Computed values

formula  system  functional  remark  result
a 6-atom Sn cluster on bare β-Si3N4(0001)  lowest heaped or upright form  r2SCAN+rVV10  the surface is metastable, as it has a lower form  shortest Sn-Sn bond length in the cluster 2.93 Å; d$_{min}$ to surface N 2.16 Å; Bader charge transfer from the cluster to the support (positive when the cluster loses electrons) 3.20 e; cluster-projected net spin moment, Hirshfeld scheme 0.1 μB; E$_{adh}$ (vs. isolated cluster at its as-adsorbed geometry, positive if bound) 15.69 eV
Sn_3/C54-TiSi$_{2}$(001) (bare)  lowest-energy flat-lying configuration  r2SCAN+rVV10  the thin slab distorts; the surface is metastable, as it has a lower form  shortest Sn-Sn bond length in the cluster 2.94 Å; d$_{min}$ to surface Si 2.60 Å; Bader charge transfer from the cluster to the support (positive when the cluster loses electrons) -0.30 e; cluster-projected net spin moment, Hirshfeld scheme 0.0 μB; E$_{adh}$ (vs. isolated cluster at its as-adsorbed geometry, positive if bound) 7.26 eV
4-atom Sn cluster on bare CoSi$_{2}$(111), ending in a Si-Co-Si trilayer  lowest-energy flat-lying configuration  r2SCAN+rVV10  -  shortest Sn-Sn bond length in the cluster 3.05 Å; d$_{min}$ to surface Co 2.69 Å; Bader charge transfer from the cluster to the support (positive when the cluster loses electrons) 1.24 e; cluster-projected net spin moment, Hirshfeld scheme 0.0 μB; E$_{adh}$ (vs. isolated cluster at its as-adsorbed geometry, positive if bound) 9.51 eV
3-atom Sn cluster on θ-TaN(0001) with a full layer of NH in the sites of the next N  most stable structure that is 3D or stands on the surface  DFT (PBEsol)  an idealized termination  shortest Sn-Sn bond length in the cluster 2.72 Å; d$_{min}$ to surface N 2.20 Å; Bader charge transfer from the cluster to the support (positive when the cluster loses electrons) 0.95 e; cluster-projected net spin moment, Hirshfeld scheme 0.0 μB; E$_{adh}$ (vs. isolated cluster at its as-adsorbed geometry, positive if bound) 0.98 eV
Sn_5 on Si(111):CH$_{3}$, one CH$_{3}$ per outermost Si atom  lowest-energy flat-lying configuration  r2SCAN+rVV10  may include a change of the surface itself; the flat form isn't level  shortest Sn-Sn bond length in the cluster 2.83 Å; d$_{min}$ to surface H 3.19 Å; Bader charge transfer from the cluster to the support (positive when the cluster loses electrons) 0.08 e; cluster-projected net spin moment, Hirshfeld scheme 1.9 μB; E$_{adh}$ (vs. isolated cluster at its as-adsorbed geometry, positive if bound) 0.58 eV